Computed values

We ran r²SCAN+U, with Eu²⁺ and U = 5 eV on Eu3(PO4)2 (P-3m1) and found that its position of the lowest empty 4f level by r2SCAN+U is 13.0 eV and its position of the highest filled 4f level by r2SCAN+U is 2.5 eV.
We ran r²SCAN+U, with Eu²⁺ and U = 5 eV on rhombohedral EuSrSe₂ (#166) and found that its position of the lowest empty 4f level by r2SCAN+U is 10.7 eV and its position of the highest filled 4f level by r2SCAN+U is 0.4 eV.
We ran r²SCAN+U, with Eu²⁺ and U = 5 eV on monoclinic Eu₂SiSe₄ (#4) and found that its position of the lowest empty 4f level by r2SCAN+U is 10.0 eV and its position of the highest filled 4f level by r2SCAN+U is -0.1 eV.
We ran r²SCAN+U, with Eu²⁺ and U = 5 eV on EuB2O3F2 (P31m) and found that its position of the lowest empty 4f level by r2SCAN+U is 13.9 eV and its position of the highest filled 4f level by r2SCAN+U is 2.9 eV.
We ran r²SCAN+U, with Eu²⁺ and U = 5 eV on hexagonal Eu₂SrCl₆ (#189) and found that its position of the lowest empty 4f level by r2SCAN+U is 11.9 eV and its position of the highest filled 4f level by r2SCAN+U is 1.5 eV.
When monoclinic CdEuBr₄ (#10) is calculated with r²SCAN+U, with Eu²⁺ and U = 5 eV, the position of the lowest empty 4f level by r2SCAN+U is 11.5 eV and the position of the highest filled 4f level by r2SCAN+U is 1.2 eV.
We ran r²SCAN+U, with Eu²⁺ and U = 5 eV on orthorhombic HfEuO₃ (#74) and found that its position of the lowest empty 4f level by r2SCAN+U is 13.0 eV and its position of the highest filled 4f level by r2SCAN+U is 2.2 eV.
We ran r²SCAN+U, with Eu²⁺ and U = 5 eV on triclinic europium(II) tetraborate (EuB₄O₇) (#1) and found that its position of the lowest empty 4f level by r2SCAN+U is 12.8 eV and its position of the highest filled 4f level by r2SCAN+U is 2.2 eV.
When trigonal EuLi₂Se₂ (#164) is calculated with r²SCAN+U, with Eu²⁺ and U = 5 eV, the position of the lowest empty 4f level by r2SCAN+U is 10.7 eV and the position of the highest filled 4f level by r2SCAN+U is 0.4 eV.
We ran r²SCAN+U, with Eu²⁺ and U = 5 eV on tetragonal MgEu₂F₆ (#139) and found that its position of the lowest empty 4f level by r2SCAN+U is 14.9 eV and its position of the highest filled 4f level by r2SCAN+U is 4.0 eV.
We ran r²SCAN+U, with Eu²⁺ and U = 5 eV on tetragonal HfEu₂O₄ (#139) and found that its position of the lowest empty 4f level by r2SCAN+U is 12.6 eV and its position of the highest filled 4f level by r2SCAN+U is 1.9 eV.
We ran r²SCAN+U, with Eu²⁺ and U = 5 eV on tetragonal EuLa₂S₂F₄ (#139) and found that its position of the lowest empty 4f level by r2SCAN+U is 12.3 eV and its position of the highest filled 4f level by r2SCAN+U is 1.7 eV.
We ran r²SCAN+U, with Eu²⁺ and U = 5 eV on EuH2S2 (P21/m) and found that its position of the lowest empty 4f level by r2SCAN+U is 11.1 eV and its position of the highest filled 4f level by r2SCAN+U is 0.8 eV.
We ran r²SCAN+U, with Eu²⁺ and U = 5 eV on alpha-Eu₂GeS₄ and found that its position of the lowest empty 4f level by r2SCAN+U is 10.7 eV and its position of the highest filled 4f level by r2SCAN+U is 0.5 eV.